Task: estimate the r2SCAN with semicore states result for an O atom (bonded to 1 Ga and 3 Zn at 1.88 to 2.02 Å) in Ga-Zn-O in the amorphous phase (Ga:Zn at. ratio 1:2) (no defects, quench #6) (remark: such values missed their lab check; a learned potential made the glass).
Answer: quadrupole coupling C_Q of ¹⁷O 2.14 MHz

Task: estimate the HSE06 result for V_O defect in the interface region of a-La<sub>2</sub>O<sub>3</sub> on a-SiO<sub>2</sub> (3-coordinated site (all La) in amorphous La<sub>2</sub>O<sub>3</sub>, 2.4 Å away from interface 1) (remark: one site in one model).
Answer: net spin moment (charge state -1) 1 μB, shortest distance across the vacancy, La-La (charge state -1) 3.90 Å and largest Hirshfeld spin of one atom, on La (charge state -1) 0.18 μB

Q: What does RPBE//rev-vdW-DF2 give for the reaction NbF5* → NbF4* + F* on Si-terminated NbSi2(10-12) precovered with 9.8 H per nm² (1.53 nm² cell) (remark: the layer rearranges into a higher form than its reference, and a lower one may exist)?
A: The energy of the transition state relative to the gas-phase reactant is 1.16 eV.

Q: What does rev-vdW-DF2 give for the RuCl(CO)<sub>3</sub> adsorbate on the Al/Ru-terminated RuAl(110) facet?
A: The net Bader charge on the adsorbate is -2.52 e, the work function change on adsorption (one adsorbate per 1.01 nm²) is 0.55 eV and the highest harmonic wavenumber of the adsorbate is 1504 cm-1.

Q: What does RPBE give for Ru in place of Si at the coincidence-lattice heterointerface of C54 TiSi<sub>2</sub>(001) and body-centred cubic Ta(110) (interfacial solute concentration 1 atom per 1.18 nm², surface meshes matched 6:15, azimuthal rotation 10.7°, epitaxial strains in Ta of 1.6% and 0.2%, Miller indices for a < b < c) (remark: not checked against measurements; an idealized interface, with no sites tried inside the Ta)?
A: The segregation energy from a substitutional site in bulk TiSi2 (negative if bound) (most stable site) is -2.25 eV.

Task: estimate the PBEsol on HSE06 geometries result for the complex formed by a Nb-on-Hf substitution and an Y-on-Hf substitution in monoclinic hafnium dioxide (charge +1, spin 1/2, about C1 symmetry, nucleus: Hf with 7 O at 2.03 to 2.29 Å, 2.14 Å from the atom with the most spin).
Answer: net spin on the atom (in its Voronoi cell) -0.010 electrons

Q: What does r2SCAN+rVV10 give for an O atom (in C8H20N2OTa; bonded to H and Ta, and to Ga of the surface) of the adsorbed product of the step O-Ta(NtBu)(NEt2)2* + H2O → O-Ta(NtBu)(NEt2)(OH)* + HNEt2 (earlier: Ta(NtBu)(NEt2)3 binds at O-H and loses NEt2 as HNEt2) on amorphous InGaZnO4 with 6.9 OH per nm² (coverage 0.86 per nm²) (remark: one small patch, and a learned potential made the glass; the surface is metastable, as it has a lower form; the product may have lower forms)?
A: The bond length O-H is 0.96 Å, the bond length O-Ta is 2.16 Å, the bond length O-Ga (to the surface) is 1.93 Å and the height above the adsorbate-free surface's top heavy atom is 0.3 Å.

Task: estimate the PBEsol ΔSCF on r2SCAN geometries result for the complex formed by a Sr-on-Zr substitution and a Ti-on-Zr substitution in monoclinic zirconium oxide (P2<sub>1</sub>/c) (charge -2, atom: Sr with 7 O at 2.29 to 2.51 Å, part of the defect) (remark: such values missed their lab check, which had only other elements).
Answer: core-level Sr 3d binding-energy shift (relative to Sr on Zr's site at charge -2) 0.34 eV

Task: estimate the rev-vdW-DF2 result for the band of the Si-O stretch of OH bonded to Si (mixed with the motion of the slab's own bonds; 4 modes per cell) at the reacting site after the step O-HfCl3* + glycol → O-HfCl2(OCH2CH2OH)* + HCl (earlier: HfCl4 binds at O-H and loses Cl as HCl) on α-cristobalite SiO2(101) with 4.9 single silanols per nm² (1.6 nm² cell) (remark: the product may have lower forms).
Answer: mean length of the stretching bonds 1.633 Å

Task: estimate the PBEsol result for the band of the antisymmetric C-H stretch of CH3 bonded to Al (10 modes per cell) at the reacting site after the step O-SiMe3* + Al2Me6 → O-Al2Me5* + SiMe4 (earlier: SiMe3(NMe2) binds at O-H and loses NMe2 as HNMe2) on hydroxyl-terminated α-Al<sub>2</sub>O<sub>3</sub>(0001) (15.3 μ-OH/nm²) (1.4 nm² supercell) (remark: such values missed their lab check in r2SCAN+rVV10; the product may have lower forms).
Answer: harmonic wavenumber (intensity-weighted mean) 3008 cm-1

Task: estimate the r2SCAN result for oxygen-deficient ferroelectric o-phase Hf<sub>0.5</sub>Zr<sub>0.5</sub>O<sub>2</sub> (Pca2_1), uncompensated, O-site vacancy fraction 3.12% (ε<sub>xx</sub> = ε<sub>yy</sub> = 0% referred to the polar phase's (111) plane, this phase's own lowest-energy orientation, one SQS realization, Hf<sub>16</sub>Zr<sub>16</sub>O<sub>62</sub>) (remark: not checked against measurements).
Answer: shortest edge of the pseudocubic cell 5.057 Å, middle edge of the pseudocubic cell 5.059 Å and longest edge of the pseudocubic cell 5.261 Å

Q: What does rev-vdW-DF2 give for the reaction Ru(Me-amd)2(CO)2* → Ru(Me-amd)(CO)2* + Me-amd* on Ru(10-15) precovered with 5.9 Al per nm² (1.69 nm² cell, Me-amd: N,N'-dimethylacetamidinate) (remark: DFT didn't follow the whole path)?
A: The Ru-N distance in the transition state (breaking bond) is 2.64 Å, the magnitude of the transition state's imaginary frequency (rigid slab) is 100 cm-1, the net Bader charge on the adsorbate in the transition state is -2.21 e and the zero-point correction to the forward barrier is -0.02 eV.

Task: estimate the B3LYP-D4/C-PCM result for TS3 of aqueous Ge-Si bond cleavage in Ge(OH)<sub>3</sub>-SiH<sub>3</sub> (a SiGe cluster model) by OH⁻ with N(CH<sub>3</sub>)<sub>4</sub>⁺ (3 further explicit waters, etchant at 1 mol/L, its parts already together, associative path; at this point: H transfer).
Answer: Ge-Si distance (bond to the leaving group) 4.190 Å and magnitude of the imaginary frequency 989 cm-1

Task: estimate the rev-vdW-DF2 result for the band of the rock of CH3 bonded to N (the higher in wavenumber of 2 such; one mode per cell) at the reacting site after the step SiMe3(NMe2) → SiMe3* + NMe2* on adsorbate-free InAs(110) (1.6 nm² supercell) (remark: not checked against measurements; the product may have lower forms).
Answer: infrared intensity (per cell, field normal to the surface) 0.0 km/mol

Task: estimate the CCSD(T)//ωB97X-D3(BJ) result for WBr3F2 + HF → WBr2F3 + HBr (gas-phase protonolysis) (remark: the same calculation in ωB97M-V missed its lab check on transition metals' reaction enthalpies; strong spin-orbit coupling is left out).
Answer: reaction enthalpy at 298 K 4.2 kJ/mol

Q: What does optB88-vdW//rev-vdW-DF2 give for the reaction SiH2Cl2* → SiH2Cl* + Cl* on Ni-terminated δ-Ni2Si(100) (axes b < a < c) precovered with 5.7 Cl per nm² (1.05 nm² cell) (remark: not checked against measurements; the layer rearranges into a higher form than its reference, and a lower one may exist)?
A: The reaction energy (each species adsorbed separately) is -0.24 eV.

Q: What does RPBE on r2SCAN+rVV10 geometries give for a shorted capacitor of wurtzite Al0.67Sc0.33N (0001) on Mo(110) and under Ru(0001) (8 cation planes thick, ordered alloy with zigzag chains of the rarer cation, bcc Mo and hcp Ru strained to fit the film, abrupt single-domain model, polarized toward the top interface) (remark: the same calculation in HSE06 missed its lab check)?
A: The electron barrier (interface that the polarization points away from) is 0.93 eV, the electron barrier (interface that the polarization points toward) is 1.44 eV, the hole barrier (interface that the polarization points away from) is 2.08 eV and the hole barrier (interface that the polarization points toward) is 1.58 eV.

Task: estimate the rev-vdW-DF2 on r2SCAN+rVV10 geometries result for the reaction Si-CH3 + H2S → Si-SH + CH4 of one molecule with one Si-CH3 bond in amorphous carbon-doped silicon oxide (SiCOH) with a methyl/Si molar ratio of unity (represented by Si<sub>22</sub>C<sub>22</sub>O<sub>33</sub>H<sub>66</sub>) (scission of one 1.85 Å bond chosen for its low-lying transition state, with 2 O and 2 C around the attacked silicon and 3 H and 1 Si around the leaving carbon, whose other bonds lie 111°, 111° and 113° from it) (remark: not checked against measurements; the glass is a bond-switching model).
Answer: energy of the molecule beside the bond before it reacts (relative to the free gas and the empty glass) -0.34 eV

Task: estimate the LAK on r2SCAN geometries result for a Zn atom (bonded to 5 O at 1.96 to 2.27 Å) in amorphous In-Ga-Zn oxide (In:Ga:Zn = 1:1:4) (defect-free, quenched sample 5) (remark: such values missed their lab check; a learned potential made the glass).
Answer: quadrupole coupling C_Q of ⁶⁷Zn -17.2 MHz

Task: estimate the HISS result for V_O defect in the interface region of a-ZrO<sub>2</sub> on a-SiO<sub>2</sub> (3-coordinated site (all Zr) in amorphous ZrO<sub>2</sub>, 4.0 Å away from interface 2) (remark: one site in one model; a nearby site is lower; a lower state of another sort isn't counted; a lower structure may be missing; the same calculation in HSE06 missed its lab check).
Answer: effective correlation energy U (charge +1) 0.60 eV

Task: estimate the r2SCAN result for O interstitial close to the Ge(001)/HfO<sub>2</sub> interface (5.9 Å into the amorphous HfO2 from interface 1, the upper (001) face of Ge against HfO2, bonded to 3 Hf + 1 O at charge 0, bonded to 3 Hf at charge -2) (remark: one site in one model; a metastable level in HSE06; the same calculation in HSE06 missed its lab check).
Answer: transition level above valence band of Ge (0/-1) 0.25 eV

Task: estimate the ωB97M-V/SMD//B3LYP-D4 with 12 explicit outer waters result for the Fe(C<sub>6</sub>H<sub>4</sub>O<sub>2</sub>)<sub>2</sub>(H<sub>2</sub>O)²⁻ ion in water solution (square pyramidal, quintet, ligand bound by 4 phenolic O; ligand, in any protonation state: catecholate).
Answer: total intrinsic atomic orbital charge on the outer waters -0.56 e

Task: estimate the r2SCAN result for an added Zn atom in cobalt disilicide (CoSi<sub>2</sub>) (Fm-3m) (in a Co site, the original Co pushed off it).
Answer: Bader charge of Zn -0.34 e, magnetic moment of Zn 0 μB, relaxation volume 10.4 Å³, shortest Zn-Si distance 2.43 Å and shortest Zn-Co distance 2.49 Å

Q: What does HSE06 on r2SCAN geometries give for interstitial Ir in OH-containing a-SiO<sub>2</sub> at one OH group per six Si (charge state 0, averaged over the lowest-energy site in each cell) (remark: not checked against measurements; the glass is a bond-switching model)?
A: The solution energy (against a free Ir atom) is -2.38 eV.

Q: What does harmonic transition-state theory on RPBE//rev-vdW-DF2 give for the loss of one Cl atom from adsorbed MoO<sub>2</sub>Cl<sub>2</sub> to the Mo(321) surface, leaving MoO<sub>2</sub>Cl* and Cl*, at a NH precoverage of 12.6 per nm² (1.11 nm² surface supercell) (remark: the saddle has no imaginary mode on a rigid slab; may be too fast, as any rise to the separated fragments isn't counted)?
A: The log10 of the reaction probability per collision from the gas (300 °C, if the layer doesn't block it) is 0.0.

Task: estimate the rev-vdW-DF2 result for iodine adatom on fluorine-precovered rhodium (111) (11.9 × 10¹⁴ F atoms/cm²) (1.01 nm² surface supercell).
Answer: net Bader charge on the adsorbate 0.39 e, work function change on adsorption -0.58 eV and highest harmonic wavenumber of the adsorbate 145 cm-1

Task: estimate the HSE06 on r2SCAN geometries result for cubic BN (F-43m) with Sn/(Sn+B) = 3.12% (2.7×10²¹ cm⁻³) (neutral dopants in a periodic supercell, undoped r2SCAN lattice parameters, without SOC) (remark: this method missed its lab check).
Answer: optical effective mass (undoped host with as many electrons in rigid bands) 0.431 m_e and unscreened plasma energy (undoped host with as many electrons in rigid bands) 2.92 eV

Q: What does rev-vdW-DF2//r2SCAN+rVV10 give for BCl3 adsorbed on amorphous Ta2O5 with 4.7 OH per nm² (coverage 0.79 per nm², intact) (remark: not checked against measurements; one small patch, and a learned potential made the glass; the surface is metastable, as it has a lower form)?
A: The adsorption energy (negative if bound) is -1.52 eV.

Task: estimate the HSE06 (relaxed in HSE06) result for amorphous indium gallium oxide (1:1 In:Ga) with one O replaced by F (site-averaged value) (remark: a learned potential made the glass; not checked against measurements; a lower hop is often missed; one hop doesn't show how mobile it is).
Answer: lowest single-hop barrier (charge +1, F moves to another place) 1.24 eV

Task: estimate the r2SCAN result for B diffusion along the coincidence interface of Rh(111) with TiN(001) (16:11 surface unit cells, twist angle 4.3°, in-plane strain in TiN of 2.4% and -0.8%) (remark: this method missed its lab check; an idealized interface).
Answer: segregation energy from its most stable site in bulk Rh (negative if bound) -1.05 eV

Q: What does ωB97X-D3(BJ) give for the transition state of the gas-phase protolysis Ta(N(CH3)2)5 + CH3CH(CH3)OH → Ta(CH3CH(CH3)O)(N(CH3)2)4 + HN(CH3)2 (reaction path with spin multiplicity 1)?
A: The H-N distance (forming bond) is 1.48 Å and the H-N Mayer bond order (forming bond) is 0.26.

Q: What does PBE0-D3(BJ)//ωB97X-D3(BJ) give for the gas-phase protolysis VCl4 + H2O2 → V(OOH)Cl3 + HCl (remark: the same calculation in ωB97M-V missed its lab check on transition metals' reaction enthalpies)?
A: The reaction enthalpy at 298 K is -14.2 kJ/mol.